Calculated properties

At the phonons alone in PBEsol, with the spins held in order, at 300 K level, Ru<sub>2</sub>FeSn [Fm-3m] shows an electron-phonon resistivity ρ<sub>e</sub>-ph at T = 300 K of 14.86 μΩ-cm and a phonon-limited electron MFP at 300 K of 11.9 nm.